HSE06 predicts that Be2Si2P3Bi (C2) has a calculated electronic band gap of 0.98 eV.
HSE06+BSE gives ordered Mg0.5Zn0.5O (P4/nmm) (-2% isotropic strain within the (001) plane) a refractive index n at 589 nm with electron-hole interaction of 1.977.
HSE12s predicts that TiNbAl2 (Pmn2_1) has a polycrystalline longitudinal elastic wave velocity vl of 7.191 km s⁻¹, a polycrystalline transverse sound velocity of 4.138 km s⁻¹ and a Debye characteristic temperature from elastic data of 540.8 K.
LDA predicts that V2Fe3Al (P4/mmm) has a near-Fermi-level density of states (DOS, window half-width ≈ 0.4 eV) of 1.009 states/eV per atom, a spin polarisation of the electronic states near the Fermi level of 21.62 % and a largest single-site spin moment (m_max) of 0.656 Bohr magnetons.